Calculated properties

Fe<sub>2</sub>Rh<sub>8</sub>PtAuGa<sub>4</sub> (space group I4/mmm)
functional: r2SCAN meta-GGA
remark: doubtful: it relaxed to a cell whose proportions differ from the given one's by over 8%
ΔH<sub>mix</sub> relative to FeRh<sub>4</sub>AuGa<sub>2</sub> (P4/mmm) and FeRh<sub>4</sub>PtGa<sub>2</sub> (P4/mmm): 0.823 meV/atom
Poisson's ratio (Voigt–Reuss–Hill average): 0.367
isotropic aggregate V<sub>P</sub>: 5.016 km s⁻¹
polycrystalline shear wave velocity: 2.302 km s⁻¹
elastic-constant Debye temperature T<sub>D</sub>: 320.4 K